{"formula": "B₂AsN", "sg": "P4̄m2, no. 115", "case": "+1.5% (001) biaxial strain, out-of-plane dimension fixed", "xc": "HSE06", "calculated bandgap [eV]": 0.71}
{"formula": "CuAgSn", "sg": "P4/nmm, no. 129", "case": "lattice parameters set to CuInSn values", "xc": "HSE06", "calculated bandgap [eV]": 0.00}
{"formula": "MgGeSe₂", "sg": "P6₃mc, no. 186", "xc": "DSH", "calculated bandgap [eV]": 1.95}
{"formula": "TlBiS₂ (thallium bismuth sulfide)", "sg": "R3m, no. 160", "xc": "evGW0@r2SCAN", "calculated bandgap [eV]": 1.17, "measured": "TlBiS2 (R-3m): band gap 0.4 eV"}
{"formula": "RbSc₂Cl₇", "sg": "Cmmm, no. 65", "case": "-3% isotropic strain within the (001) plane", "xc": "DD-PBE0", "calculated bandgap [eV]": 4.89}
{"formula": "RbLi2As", "sg": "R-3m", "xc": "HSE06", "calculated bandgap [eV]": 1.02}
{"formula": "cubic titanium disulfide", "sg": "Fd3̄m, no. 227", "xc": "HSE06", "calculated bandgap [eV]": 0.25, "measured": "TiS2 (C6, P-3m1): optical gap 0.7 eV (298 K, Ti1+xS2, x near 0)"}
{"formula": "InGa₃P₂As₂", "sg": "P3m1, no. 156", "case": "under 1 GPa", "xc": "HSE06", "calculated bandgap [eV]": 1.39}